Computed values

a-HfO2 with F coverage of 6.7 nm⁻², surface Hf atom (bonded to 4 O and 2 F, and to O of the adsorbate; 3.3 Å below the adsorbate-free surface's top heavy atom) beside intact adsorbed H2O2, surface coverage 0.84 nm⁻² by r2SCAN+rVV10 (remark: one small patch, and a learned potential made the glass; the surface is metastable, as it has a lower form; a bond of the surface opens) → shortest bond length Hf-O 1.99 Å, longest bond length Hf-O 2.16 Å, shortest bond length Hf-F 2.09 Å, longest bond length Hf-F 2.13 Å, bond length Hf-O (to the adsorbate) 2.45 Å